Simulation summary

At the DD-PBE0 on HSE06 geometries level, N on O's site next to Y on Al's site in α-Al2O3 (R-3c) (charge 0, spin 1/2, about C1 symmetry, nucleus: Al with 5 O at 1.86 to 2.00 Å and 1 N at 1.88 Å, 1.88 Å from the atom with the most spin) (remark: the isotropic part lacks core polarization) shows an a_iso(²⁷Al) of -30.6 MHz and a ²⁷Al dipolar hyperfine coupling b (A∥ = a_iso + 2b) of 0.65 MHz.
At the PBEsol on HSE06 geometries level, a Be-on-Al substitution (Be_Al) in wurtzite aluminum nitride (charge 0, spin 1/2, about C3v symmetry, nucleus: Al with 4 N at 1.89 to 1.91 Å, 4.97 Å from the atom with the most spin, mean of 3 alike) (remark: the isotropic part lacks core polarization) shows an a_iso(²⁷Al) of 1.34 MHz and a ²⁷Al dipolar hyperfine coupling b (A∥ = a_iso + 2b) of 1.02 MHz.
At the DD-PBE0 on HSE06 geometries level, a pair made of an Al-on-Y substitution and an Al-on-Y substitution (Al_Y–Al_Y) in C-type yttrium(III) oxide (charge +1, spin 1/2, on the Y site with 6 O at a mean 2.28 Å and the Y site with 6 O at a mean 2.28 Å, about C1 symmetry, nucleus: Al with 5 O at 1.85 to 1.97 Å, part of the defect, 1.97 Å from the atom with the most spin) (remark: a lower, rearranged state exists; the isotropic part lacks core polarization) shows an a_iso(²⁷Al) of -21.7 MHz and a ²⁷Al dipolar hyperfine coupling b (A∥ = a_iso + 2b) of 0.90 MHz.
At the HSE06 hybrid DFT level, a pair made of an Al-on-Si substitution and an O vacancy defect (Al_Si–Vac_O) in zircon (ZrSiO4) (charge 0, spin 1/2, about Cs symmetry, nucleus: Al with 3 O at 1.71 to 1.72 Å, part of the defect and with the most spin) (remark: the isotropic part lacks core polarization) shows an a_iso(²⁷Al) of 289 MHz and a ²⁷Al dipolar hyperfine coupling b (A∥ = a_iso + 2b) of 25.1 MHz.
At the r2SCAN on HSE06 geometries level, a pair made of an Al-on-Ga substitution and a Fe-on-Ga substitution (Al_Ga–Fe_Ga) in beta-gallia (charge 0, spin 5/2, on the Ga site with 6 O at a mean 2.00 Å and the Ga site with 6 O at a mean 2.00 Å, about C1 symmetry, nucleus: Al with 6 O at 1.89 to 2.00 Å, part of the defect, 3.03 Å from the atom with the most spin) (remark: the isotropic part lacks core polarization) shows an a_iso(²⁷Al) of 1.26 MHz and a ²⁷Al dipolar hyperfine coupling b (A∥ = a_iso + 2b) of 0.73 MHz.